Calculated properties

rhombohedral SrCoF<sub>6</sub> (R-3, no. 148) by r2SCAN+U -> shortest Co–F bond length 1.78 Å, shortest Sr–F bond length 2.47 Å